Computed values

formula; system; functional; remark; passivation reaction energy relative to Br2 molecules, with the Fermi level at GaN midgap (negative if exothermic) [eV]; HBr-based passivation reaction energy with 1/2 H2 by-product (negative if exothermic), Fermi energy at mid-gap of GaN [eV]
gallium dangling bond back-bonded to three N atoms with an Br atom added, near the interface of Si3N4 on the polar faces of GaN; d = 0.6 Å into GaN, interface 1: Ga-polar GaN(0001)/Si3N4; HSE06; "one site in one model; the site was built around H, so may be tight; a lower structure may be missing; the passivant also bonds to other atoms; not checked against measurements"; 0.14; 0.68